DFT results

Calculations on a Ga atom (bonded to 4 O; 3.99 Å from the defect) at an O vacancy holding one H (charge +1; as H on metal; the missing O was bonded to 1 In, 1 Ga and 2 Zn; nearest metals Ga at 2.0 Å, Zn at 2.2 Å, Zn at 2.4 Å, In at 3.0 Å and Ga at 3.1 Å) in amorphous InGaZnO$_{4}$ with HSE06 on r2SCAN geometries (remark: such values missed their lab check; a learned potential made the glass) yield a ⁷¹Ga C_Q of -15.3 MHz.

With r2SCAN with HSE06 band edges, we obtain for interstitial Cr in β-MoSi2 in P6222 (remark: an unsure finite-size correction; a lower state may be missing; less sure for a partly filled d or f shell; a charge may not be stable; this method missed its lab check) a (−/2−) defect level above the top of the valence band of 0.31 eV and a (−/2−) defect level below the bottom of the conduction band of 0.22 eV.

With r2SCAN+rVV10, we obtain for the reaction N-H* + WCl5 → N-WCl4* + HCl (first ligand exchange) on β-Si3N4(0001) with 6.0 NH2 and 6.0 NH per nm² (1.50 nm² cell) (remark: this method missed its lab check on barriers; a lower path may exist; includes a rearrangement after desorption) an overall reaction barrier, maximum energy rise from any state to a subsequent state, including product desorption of 0.53 eV.

With r2SCAN+rVV10//rev-vdW-DF2, we obtain for solid Al(C9H21Si2)3 (C9H21Si2 has SMILES C[Si](C)(C)C=C[CH-][Si](C)(C)C) (molecular solid, space group: P$\bar{1}$, formula units per primitive cell: 2) (remark: the same calculation in rev-vdW-DF2 missed its lab check on differences between like compounds) an E$_{sub}$ (no ZPE or thermal corrections) of 162.1 kJ mol⁻¹ and an enthalpy of sublimation at 298 K, estimated as the static sublimation energy minus 2RT of 157.2 kJ mol⁻¹.